{"compound": "YCo2Si2", "space_group": "I4/mmm, no. 139", "method": "r2SCAN", "modulus of elasticity in shear [GPa]": 109, "Poisson's ratio": 0.22, "density ρ [g cm⁻³]": 6.05, "modulus of hydrostatic compression [GPa]": 157, "Ranganathan–Ostoja-Starzewski anisotropy index": 0.19, "bulk modulus divided by modulus of rigidity": 1.44}
{"compound": "ordered PtGe0.5Si0.5", "space_group": "Pmc2_1, no. 26", "method": "r2SCAN", "partial DOS of Pt 5d states at E_F per eV and Pt atom": 0.18, "partial DOS of Ge 4s states at E_F per eV and Ge atom": 0.079, "partial DOS of Ge 4p states at E_F per eV and Ge atom": 0.15, "partial DOS of Si 3p states at E_F per eV and Si atom": 0.16}
{"compound": "LuCo4B4", "space_group": "P4_2/nmc, no. 137", "method": "r2SCAN", "5d orbital population per Lu atom (occupied states)": 2.2, "E_F-referenced center of mass of the occupied Lu 5d partial DOS [eV]": -4.07, "4f orbital population per Lu atom (occupied states)": 14, "E_F-referenced center of mass of the occupied Lu 4f partial DOS [eV]": -4.32, "3d orbital population per Co atom (occupied states)": 7.8, "E_F-referenced center of mass of the occupied Co 3d partial DOS [eV]": -2.50}
{"compound": "AgSbSeS", "space_group": "P4/mmm, no. 123", "method": "HSE06", "calculated electronic band gap [eV]": 0.00}
{"compound": "Cr13Mn3", "space_group": "Amm2", "method": "r2SCAN", "net magnetization [μB/atom]": 0.05}
{"compound": "KEuO2", "space_group": "P63/mmc", "method": "r2SCAN", "in-plane (ab) electron effective mass [m_0]": 6.9, "electron mass parallel to the c-axis [m_0]": 21}
{"compound": "Cs2LaPuO6", "space_group": "Fm-3m, no. 225", "method": "r2SCAN", "VB1–VB2 splitting in the spin channel of the VBM [eV]": 0.00}
{"compound": "BaFe4O7", "space_group": "P6_3/m, no. 176", "method": "r2SCAN+U", "modulus of elasticity in shear [GPa]": 55.9, "elastic modulus (E) [GPa]": 147, "Poisson's ratio": 0.32, "density ρ [g cm⁻³]": 4.91, "modulus of hydrostatic compression [GPa]": 133, "Ranganathan–Ostoja-Starzewski anisotropy index": 0.08}
{"compound": "Ta6NbW", "space_group": "Cmmm, no. 65", "method": "r2SCAN", "formation energy from the elements [eV/atom]": -0.02}
{"compound": "Y2RuPdGa4", "space_group": "Amm2", "method": "r2SCAN", "interband part of Im ε(ω) at a photon energy of 3 eV": 13, "interband part of Im ε(ω) at a photon energy of 5 eV": 9.7}
{"compound": "ordered Y4Sn2.5Ge0.5", "space_group": "I-4, no. 82", "method": "r2SCAN", "elastic stiffness constant C16 [GPa]": -3.0}
{"compound": "Zr2Fe3Ni", "space_group": "P63/mmc", "method": "r2SCAN", "plasma energy ħω_p [eV]": 1.50, "root-mean-square Fermi velocity [×10⁵ m/s]": 1.56, "resistivity–mean free path product (ρλ) [×10⁻¹⁶ Ω m²]": 41.8, "minimum plasma frequency [eV]": 1.37, "plasma frequency along the direction where it is highest [eV]": 1.74, "ρλ along the most favorable axis [×10⁻¹⁶ Ω m²]": 34.0}